crystal & space group & system & method & surface energy [J/m²] \\
\hline
Li$_{4}$Ba$_{2}$SrBi$_{4}$(121) slab & No. 71 & - & r2SCAN+rVV10 & 0.63 \\
GaAl4N5 & P63mc & (11-20) surface & r2SCAN+rVV10 & 2.59 \\